Calculated properties

CuNi$_2$TeO$_6$ (space group P1, no. 1)
functional: hybrid DFT (HSE06)
high-frequency dielectric constant: 4.48
optical index n: 2.12
birefringence: 0.079
electronic zero-frequency reflectivity R(0): 0.128
electronic polarizability: 13.5 Å³ per formula unit